DFT results

compound  symmetry  case  functional  result
N2 Sc1 Y1  -  (100) film, around 8 Å thick, {110} surface in the parent cubic setting  PBE  ionization potential 2.8 eV
Pd4 Y3  #148  Au replacing Pd (site 2 of 3), site fraction 1/16  optB88-vdW  density of states within about 0.4 eV of the Fermi level 0.556 states/eV per atom
P-Cu2WS4  -  sheet, 2 monolayers  PBE+D3(BJ)  ionization potential 5.7 eV
alpha-MgCl2  #166  sheet, 4 monolayers  r2SCAN  ionization potential 8.4 eV